Compound & System & Functional & Remark & E_seg (best site, relative to the matching site in bulk NiSi, negative if bound) [eV] \\
\hline
W on the Si site at the (011) twin boundary in MnP-type NiSi & 1.51 solutes per nm² of boundary & DFT-PBEsol & not checked against measurements & -0.02 \\